Simulation summary

DFT-LDA run on hexagonal Nb2CP in P63/mmc finished: heat of formation = -0.9 eV/atom